Simulation summary

When an O atom (bonded to 1 In, 1 Ga and 1 Zn; 2.84 Å from the defect) at an O vacancy (charge 0; the missing O was bonded to 3 In and 1 Zn; nearest metals In at 1.7 Å, Zn at 1.7 Å, In at 2.3 Å, In at 2.6 Å and Ga at 3.6 Å) in amorphous InGaZnO4 is calculated with r²SCAN (remark: not checked against measurements; a learned potential made the glass; with the core hole its sign may differ), the initial-state contribution to the O 1s binding energy shift from the average over O atoms in the defect-free film is 0.08 eV and the defect-induced initial-state shift in the O 1s binding energy of the same atom is 0.15 eV.